formula	space group	functional	N(E) within ~0.4 eV of EF [states/eV per atom]
Hf2ZrFe	No. 36	SG4	1.218